DFT results

Lu<sub>3</sub>TaO<sub>7</sub> (space group Cmcm) by r2SCAN (remark: has imaginary modes) -> electronic permittivity 4.43, refractive index 2.11, birefringence 0.013, reflectance below the gap 0.127, electronic polarisability 17.5 Å³ per formula unit, highest polar longitudinal frequency 812 cm-1
NiScF<sub>6</sub> (space group R-3) by r2SCAN+U and PBEsol+U -> highest polar longitudinal frequency 647 cm-1
LaTiNbO<sub>6</sub> (space group C2), titanium 2p3/2 core state by HSE06 -> binding energy from the valence band top 454.97 eV
MoO<sub>3</sub> (space group Cmcm), conduction electrons by HSE06+SOC -> Seebeck coefficient at 300 K (doping 1e+18 per cm³) -461 μV/K, Seebeck coefficient at 300 K (doping 1e+19 per cm³) -263 μV/K, Seebeck coefficient at 300 K (doping 1e+20 per cm³) -84 μV/K, Seebeck coefficient at 300 K (doping 1e+21 per cm³) -18 μV/K